First-principles data

* ZB GaAs, As-Te pair (As<sub>Ga</sub>–Te<sub>As</sub>), in the q = +1 charge state: r2SCAN net atomic charge from Bader analysis for one As atom 1.7 Å from the center of the defect 0.08 e, average net Bader charge of 3 arsenic atoms at a distance of 2.7 Å from the defect centre -0.49 e, average net Bader charge of 3 gallium atoms at a distance of 3.9 Å from the defect centre 0.65 e, average net Bader charge of 4 gallium atoms at a distance of 4.0 Å from the defect centre 0.67 e, average net Bader charge of 3 gallium atoms at a distance of 4.3 Å from the defect centre 0.67 e, average net Bader charge of 2 arsenic atoms at a distance of 4.6 Å from the defect centre -0.66 e